First-principles data

crystal & symmetry & system & method & result \\
\hline
barium aluminum oxide (Ba$_3$AlO$_5$) & I4/mcm, tetragonal & (101) surface & the study of adsorption in HSE06 (starting from r2SCAN's structures) & fluorine adsorption energy calculated with the HSE06 hybrid functional -0.09 eV \\
Mg3Se2S & Cc & (010) surface, another cut & r2SCAN+rVV10 & specific surface energy 0.67 J/m2 \\